Simulation summary

According to r2SCAN, orthorhombic TiMoN2 in Pmmn has a lowest antisite pair formation energy of 0.38 eV.
At the r2SCAN level, rhombohedral Mn4Co3 in R-3 shows a lowest antisite pair formation energy of -0.04 eV.
According to r2SCAN, orthorhombic iron monoboride in Cmcm (remark: another defect is cheaper) has a lowest antisite pair formation energy of 4.44 eV.
At the r2SCAN level, orthorhombic La3Mn4Sn4 in Immm shows a lowest antisite pair formation energy of 1.63 eV.
At the r2SCAN+rVV10 level, monoclinic KTlS in P21/m shows a lowest antisite pair formation energy of 0.47 eV.
According to r2SCAN, monoclinic Mn2Al2Sb in C2/m has a lowest antisite pair formation energy of -0.47 eV.
According to LDA, zinc-blende AlAs in F-43m (elements: metals) has a lowest antisite pair formation energy of 4.16 eV.
At the r2SCAN level, sulvanite Cu3NbSe4 in P-43m shows a lowest antisite pair formation energy of 3.07 eV.
According to r2SCAN, purple plague (AuAl2) in Fm-3m has a lowest antisite pair formation energy of 2.13 eV.
According to r2SCAN, tetragonal Sc2FeGa8 in P4/mmm has a lowest antisite pair formation energy of 1.62 eV.
According to r2SCANh, cubic Ga4As3P in P-43m (elements: metals) has a lowest antisite pair formation energy of 2.91 eV.
According to r2SCAN, hexagonal Ca5Al5Sn in P-6m2 has a lowest antisite pair formation energy of 0.89 eV.
At the r2SCAN level, Lu2Fe3Al in R-3m shows a lowest antisite pair formation energy of 0.20 eV.
At the r2SCAN+rVV10 level, tetragonal Ni8Zn in I4/mmm shows a lowest antisite pair formation energy of -0.17 eV.
According to r2SCAN+rVV10, tetragonal Zn2SiSe4 in I-42m has a lowest antisite pair formation energy of 1.53 eV.
At the r2SCAN level, tetragonal Fe4Ir in I4/m shows a lowest antisite pair formation energy of 0.26 eV.